- Rb2NiPdF6 [I4/mmm], transition: Néel: r2SCAN+U fit to orders θ_CW (fit to energies of magnetic configurations) -68 K, width of the magnon spectrum from mapping the energies of magnetic orders onto a spin model 18 meV, magnon velocity v_m by energy-mapping analysis 10.8 km s⁻¹
- Ba11Gd4O17 [R-3m, No. 166], transition: Néel: r2SCAN fit to orders θ_CW (fit to energies of magnetic configurations) -21 K
- Mg3NiS4 [Pm-3m, No. 221], transition: Néel: r2SCAN+rVV10 fit to orders θ_CW (fit to energies of magnetic configurations) -1327 K, width of the magnon spectrum from mapping the energies of magnetic orders onto a spin model 264 meV, magnon velocity v_m by energy-mapping analysis 116.1 km s⁻¹
- Ni3CoO4 [Pm-3m, No. 221], transition: Néel: r2SCAN+U fit to orders θ_CW (fit to energies of magnetic configurations) -343 K, width of the magnon spectrum from mapping the energies of magnetic orders onto a spin model 121 meV
- CrTiSiO5 [C2/c], transition: Néel: r2SCAN+U fit to orders θ_CW (fit to energies of magnetic configurations) -138 K
- AlRuO4 [I41md, No. 109], transition: Néel: r2SCAN fit to orders θ_CW (fit to energies of magnetic configurations) -796 K, width of the magnon spectrum from mapping the energies of magnetic orders onto a spin model 68 meV, magnon velocity v_m by energy-mapping analysis 18.7 km s⁻¹
- BaNi2(PO4)2 [R-3], transition: Néel: r2SCAN fit to orders θ_CW (fit to energies of magnetic configurations) -34 K, width of the magnon spectrum from mapping the energies of magnetic orders onto a spin model 9 meV, magnon velocity v_m by energy-mapping analysis 5.3 km s⁻¹
- wurtzite MnO, transition: Néel: r2SCAN+U fit to orders θ_CW (fit to energies of magnetic configurations) -884 K [experimental value: MnO (fcc, Fm-3m): Curie-Weiss temperature = -610 K]
- NiMn2(BO3)2 [P21212, No. 18], transition: Néel: r2SCAN+U fit to orders θ_CW (fit to energies of magnetic configurations) -60 K
- RuMoBr6 [Pmm2, No. 25], transition: Néel: r2SCAN+U+rVV10 fit to orders θ_CW (fit to energies of magnetic configurations) -1223 K
- Cs2V2HBr5 [Ama2, No. 40], transition: Néel: r2SCAN+U fit to orders θ_CW (fit to energies of magnetic configurations) -530 K
- Ba3Tc2O7 [I4/mmm, No. 139], transition: Néel: r2SCAN fit to orders θ_CW (fit to energies of magnetic configurations) -1416 K, width of the magnon spectrum from mapping the energies of magnetic orders onto a spin model 229 meV, magnon velocity v_m by energy-mapping analysis 91.1 km s⁻¹
- LiTi2Cl6 [P-1, No. 2], transition: Curie: r2SCAN+U+rVV10 fit to orders θ_CW (fit to energies of magnetic configurations) 553 K
- NaLiCr2S4 [Imma, No. 74], transition: Curie: r2SCAN fit to orders θ_CW (fit to energies of magnetic configurations) 210 K, width of the magnon spectrum from mapping the energies of magnetic orders onto a spin model 59 meV, spin stiffness D (fit to magnetic orderings) 36 meV Å²
- Mn3Br5 [Pm, No. 6], transition: Curie: r2SCAN+U fit to orders θ_CW (fit to energies of magnetic configurations) -303 K
- LiMnTiI6 [P312], transition: Néel: r2SCAN+U+rVV10 fit to orders θ_CW (fit to energies of magnetic configurations) 5 K
- Ni2Mn3O8 [C2/m, No. 12], transition: Curie: r2SCAN+U fit to orders θ_CW (fit to energies of magnetic configurations) -127 K, width of the magnon spectrum from mapping the energies of magnetic orders onto a spin model 72 meV, spin stiffness D (fit to magnetic orderings) 234 meV Å²
- CsCrCl3 [Cmcm], transition: Néel: r2SCAN+U+rVV10 fit to orders θ_CW (fit to energies of magnetic configurations) -246 K
- hexagonal perovskite RbNiCl3: r2SCAN+U+rVV10 fit to orders θ_CW (fit to energies of magnetic configurations) -31 K [experimental value: Curie-Weiss temperature = -100 K (polycrystal, magnetic susceptibility)]
- CuScMoCl7 [P-1, No. 2], transition: Néel: r2SCAN+rVV10 fit to orders θ_CW (fit to energies of magnetic configurations) -844 K
- rhombohedral LaFeO3 [R-3c, No. 167], transition: Néel: r2SCAN+U fit to orders θ_CW (fit to energies of magnetic configurations) -1078 K, width of the magnon spectrum from mapping the energies of magnetic orders onto a spin model 95 meV, magnon velocity v_m by energy-mapping analysis 32.4 km s⁻¹ [experimental value: LaFeO3 (Pnma): Curie-Weiss temperature = -2000 K (very approximate, Curie-Weiss law poorly obeyed)]
- Lu2MnO2I4 [P-4m2, No. 115], transition: Néel: r2SCAN+rVV10 fit to orders θ_CW (fit to energies of magnetic configurations) -413 K, width of the magnon spectrum from mapping the energies of magnetic orders onto a spin model 39 meV, magnon velocity v_m by energy-mapping analysis 15.4 km s⁻¹
- Zn3FeSe3S [Pmm2], transition: Néel: r2SCAN fit to orders θ_CW (fit to energies of magnetic configurations) -687 K, width of the magnon spectrum from mapping the energies of magnetic orders onto a spin model 158 meV, magnon velocity v_m by energy-mapping analysis 53.1 km s⁻¹
- LiFeO2 [Pnnm, No. 58], transition: Néel: r2SCAN+U fit to orders θ_CW (fit to energies of magnetic configurations) -819 K, width of the magnon spectrum from mapping the energies of magnetic orders onto a spin model 96 meV, magnon velocity v_m by energy-mapping analysis 28.8 km s⁻¹